Computed values

MoTe2, sheet, +4% equibiaxial in-plane strain | HSE06 | theoretical bandgap energy 1.42 eV
NbMoS4 in P-6m2, +1% uniaxial strain parallel to [11-20] | PBE+D3(BJ) | N(E) within ~0.2 eV of E_F 0.432 states/eV per atom | E(ε) − E(0) 0.901 meV atom⁻¹ | σ (uniaxial, tension positive) 1.775 GPa
tetragonal LaVO4 in I41/amd, +1% biaxial strain in the (100) plane | PBE | E(ε) − E(0) 2.284 meV atom⁻¹ | mean in-plane stress σ_∥ (positive = tensile) 2.460 GPa
ordered Li3OCl0.5Br0.5 in P4/mmm, biaxial ε_∥ = -2%, (001) plane | r2SCAN (remark: without LO-TO splitting) | highest Γ-point phonon frequency 577 1/cm
BaSrHfTiO6 in P4/nmm, -1.5% biaxial strain in the (001) plane | PBEsol (remark: doubtful) | m_e* 0.63 mₑ
Ba3ZrSn2O9 in P4/mmm | SevenNet-l3i5 (machine-learned potential) (remark: without LO-TO splitting) | highest Γ-point phonon frequency 667 1/cm
Ga2AsBi in P3m1, +2% uniaxial strain parallel to [1-100] | PBE | mean transverse strain ε_trans -0.505 %
ordered ReS0.5Se1.5 in P-6m2 | PBE (remark: doubtful: it includes the strain energy of another functional's geometry) | formation enthalpy -0.11 eV atom⁻¹